Calculated properties

Calculations on triclinic Li2ZnGeBr6 (space group P1, #1) with hybrid DFT (HSE06) yield a theoretical minimum direct band gap of 4.19 eV and a theoretical band-gap energy (incl. SOC) of 3.92 eV.
With DFT (r2SCAN), we obtain for IrZn2 (space group Pnma) an imaginary dielectric function ε_2 (interband only) at 0.5 eV of 46, an imaginary dielectric function ε_2 (interband only) at 0.75 eV of 35, an imaginary dielectric function ε_2 (interband only) at 1 eV of 22, an imaginary dielectric function ε_2 (interband only) at 1.25 eV of 15, an imaginary dielectric function ε_2 (interband only) at 1.5 eV of 14 and an imaginary dielectric function ε_2 (interband only) at 2 eV of 21.
With r²SCAN+U, we obtain for SrMgCo2F8 (space group P2/m) a modulus of rigidity (G) of 30.9 GPa, a Young's modulus of 80.2 GPa, a ν of 0.30, a ρ of 4.05 g/cm3, a modulus of hydrostatic compression of 61.9 GPa and an A^U of 3.1.
With DFT (r2SCAN), we obtain for rhombohedral SrHfZr2N4 (space group R3m, #160) an imaginary dielectric function ε_2 (interband only) at 0.5 eV of 6.0, an imaginary dielectric function ε_2 (interband only) at 0.75 eV of 3.1, an imaginary dielectric function ε_2 (interband only) at 1 eV of 24, an imaginary dielectric function ε_2 (interband only) at 1.25 eV of 17, an imaginary dielectric function ε_2 (interband only) at 1.5 eV of 7.0 and an imaginary dielectric function ε_2 (interband only) at 2 eV of 1.9.
With DFT (r2SCAN), we obtain for orthorhombic Ca6In5Sn (space group Cmmm, #65) a Ca 3d contribution to N(E_F) in states per eV per Ca atom of 0.31, an In 5s contribution to N(E_F) in states per eV per In atom of 0.057, an In 5p contribution to N(E_F) in states per eV per In atom of 0.48, a Sn 5s contribution to N(E_F) in states per eV per Sn atom of 0.038 and a Sn 5p contribution to N(E_F) in states per eV per Sn atom of 0.54.
Calculations on orthorhombic La4Ni3Cu (space group Pmm2, #25) with DFT (r2SCAN) yield a worst-axis ρ_0λ of 20.6 ×10⁻¹⁶ Ω m².
Calculations on tetragonal CoPd12Au3 (space group P4/mmm, #123) with DFT (r2SCAN) yield a Drude plasma energy ħΩ_p of 5.30 eV, a r.m.s. Fermi speed of 4.06 ×10⁵ m/s, a λ × ρ_0 of 9.25 ×10⁻¹⁶ Ω m², a plasma frequency along the direction where it is lowest of 5.08 eV, a plasma frequency along the direction where it is highest of 5.41 eV and a ρ_0λ along the best axis of 9.01 ×10⁻¹⁶ Ω m².
With r²SCAN+U, we obtain for Mg2NiO3 (space group C2/m) an electron density-of-states effective mass of 12 mₑ, an effective DOS N_c (T = 300 K) of 1.1e+21 per cm³, a spacing of the two lowest conduction bands in the spin channel of the CBM of 0.00 eV, a hole eff. mass of 5.2 mₑ, a m*_DOS,h of 8.7 mₑ and a hole effective density of states (Nv) at room temperature of 6.5e+20 per cm³.